Calculated properties

PBEsol+U gives PbHfO3 (space group Ima2) an average ε∞ of 5.709 and a directionally averaged long-wavelength refractive index of 2.389.

PBEsol gives BaSrBiI (space group R3m) (remark: doubtful) an average ε∞ of 7.766 and a directionally averaged long-wavelength refractive index of 2.787.

PBEsol gives KRbCdSnCl6 (space group R3) an average ε∞ of 3.787 and a directionally averaged long-wavelength refractive index of 1.946.

PBEsol gives MgHfIrTl (space group F-43m) (same cell size and shape as MgHfIrAl) (remark: doubtful) an average ε∞ of 18.87 and a directionally averaged long-wavelength refractive index of 4.344.

HLE16 gives Al2Se3 (space group Cc) (+1% biaxial strain in the (001) plane) an average ε∞ of 4.683 and a directionally averaged long-wavelength refractive index of 2.164.

AM05 predicts that K₃SbSe₃ (space group R3m) has an average ε∞ of 4.523, a directionally averaged long-wavelength refractive index of 2.127 and a Δn (ne − no) of -0.280.

PBEsol predicts that Hf3N4 (space group C2/m) (remark: doubtful) has an average ε∞ of 10.13 and a directionally averaged long-wavelength refractive index of 3.183.

PBEsol gives Sr₃GaPO₃ (space group P6₃/mmc) (remark: doubtful) an average ε∞ of 5.941 and a directionally averaged long-wavelength refractive index of 2.437.

PBEsol gives Sc3In3GaN7 (space group R3m) (+0.5% biaxial strain in the (0001) plane) (remark: doubtful) an average ε∞ of 10.29 and a directionally averaged long-wavelength refractive index of 3.207.

GAM predicts that ZnSiN₂ (space group I-42d) (ε_biax = -2% in the (110) plane) has an average ε∞ of 4.812 and a directionally averaged long-wavelength refractive index of 2.194. Measurements on ZnSiN2 (Pna21) find a refractive index of 2.179 (film, at 676.4 nm, in the basal plane, TE min guided mode, assumed to be n_x).

PBEsol gives CsBe₄P₃ (space group P4/mmm) (uniaxial strain ε = -1% along [100]) (remark: doubtful) an average ε∞ of 8.707 and a directionally averaged long-wavelength refractive index of 2.951.

r2SCAN gives Ag₄Cl₃Br (space group I-42m) (uniaxial strain ε = +1.5% along [001]) an average ε∞ of 3.638 and a directionally averaged long-wavelength refractive index of 1.907.

r²SCAN+D4 predicts that CdSiP₂ chalcopyrite (+3.6% [110] uniaxial strain, lateral dimensions fixed) has an average ε∞ of 9.739 and a directionally averaged long-wavelength refractive index of 3.121. In experiments on unstrained CdSiP2 (I-42d), the refractive index is 3.379 (at 632.8 nm, along c, 300 K).

PBEsol gives SnC (space group P3m1) (remark: doubtful) an average ε∞ of 10.08 and a directionally averaged long-wavelength refractive index of 3.175.

PBEsol predicts that Zn2AsI (space group I-42d) (remark: doubtful) has an average ε∞ of 8.231 and a directionally averaged long-wavelength refractive index of 2.869.

r2SCAN gives BaZrO₃ (space group I4/mcm) (remark: doubtful) an average ε∞ of 4.483 and a directionally averaged long-wavelength refractive index of 2.117. Experiment gives BaZrO3 (Pm-3m) an electronic permittivity of 4.

PBEsol gives MgZn₅O₆ (space group P-3m1) (+1% [0001] uniaxial strain, lateral dimensions fixed) (remark: doubtful) an average ε∞ of 5.016 and a directionally averaged long-wavelength refractive index of 2.240.

PBEsol predicts that CsAsO3 (space group Pmmn) has an average ε∞ of 3.038 and a directionally averaged long-wavelength refractive index of 1.743.

PBEsol predicts that BeSnPAs (space group Cc) (remark: doubtful) has an average ε∞ of 12.40 and a directionally averaged long-wavelength refractive index of 3.522.

PBEsol predicts that La₃YO₄F₄ (space group I4mm) has an average ε∞ of 3.616, a directionally averaged long-wavelength refractive index of 1.902 and a Δn (ne − no) of -0.120.

r2SCAN gives Na₂HgSnSSe₃ (space group Cm) (remark: doubtful) an average ε∞ of 5.322 and a directionally averaged long-wavelength refractive index of 2.307.

EV93 predicts that SrCa₃O₄ (space group Pm-3m) (ε_biax = +2% in the (001) plane) has an average ε∞ of 3.651, a directionally averaged long-wavelength refractive index of 1.911 and a Δn (ne − no) of 0.010.

r2SCAN predicts that half-Heusler ZrRhBi (remark: doubtful) has an average ε∞ of 17.30 and a directionally averaged long-wavelength refractive index of 4.159.

r2SCAN gives Cs₂AgCl₇ (space group I4/mmm) (uniaxial strain ε = +1.6% along [001]) (remark: doubtful) an average ε∞ of 4.625 and a directionally averaged long-wavelength refractive index of 2.151.